First-principles data

## reaction AlH2(iPr-amd)* → AlH(iPr-amd)* + H* on Al-terminated θ-CuAl2(001), iPr-amd: N,N'-diisopropylacetamidinate
r²SCAN+rVV10//rev-vdW-DF2 results
remark: this method puts whole depositions too far uphill
ΔE_r (each adsorbed species calculated separately): 0.70 eV

## amorphous InGaO_x (In/Ga = 2/1), Ga atom (bonded to 5 O; to 4 O without the defect; 3.11 Å from the defect) at an O vacancy (charge +2; the missing O was bonded to 1 In and 2 Ga; nearest metals Ga at 2.3 Å, Ga at 2.4 Å, In at 2.4 Å, Ga at 3.1 Å and Ga at 3.1 Å)
LAK on r²SCAN geometries results
remark: such values missed their lab check; a learned potential made the glass; the structure isn't a minimum in HSE06; includes a lasting rearrangement of the glass
C_Q(⁷¹Ga): 12.5 MHz

## α-quartz silicon(IV) oxide, interstitial fluorine atom adjacent to an interstitial hydrogen atom (Fᵢ–Hᵢ), net spin moment: 1 μB for charge +1, 0 μB for charge 0, metastable defect configuration for charge +1
HISS results
remark: such values missed their lab check
photon energy of vertical emission on electron capture at charge +1, if radiative: 6.59 eV
vertical absorption energy for exciting a valence band electron to the defect at charge +1: 2.38 eV

## amorphous InZnO_x (In/Zn = 1/1), O atom (bonded to 4 In; 3.81 Å from the defect) at interstitial H (charge +1; as a hydroxyl; nearest metals In at 2.6 Å, Zn at 2.6 Å, In at 2.7 Å, In at 2.9 Å and In at 3.0 Å)
HSE06 on r²SCAN geometries results
remark: such values missed their lab check; a learned potential made the glass; includes a lasting rearrangement of the glass
C_Q(¹⁷O): 2.65 MHz